formula, symmetry, theory, mean layer spacing [Å]
Pb5S2I6, C2/m, r2SCAN+rVV10, 6.786
gamma-PdCl2, -, rVV10, 5.190